DFT results

Sc2Mn2FeCo3C2 (Fmmm) was studied in HSE12 (remark: doubtful: it includes the strain energy of another functional's geometry), where its energy relative to the composition-weighted average of ScMnCo2C and ScMnFe2C in their P4/mmm forms equals 15.22 meV per atom.
Sc2Mn2Fe3CoC2 (Fmmm) was studied in HSE12 (remark: doubtful: it includes the strain energy of another functional's geometry), where its energy relative to the composition-weighted average of ScMnCo2C and ScMnFe2C in their P4/mmm forms equals 39.12 meV per atom.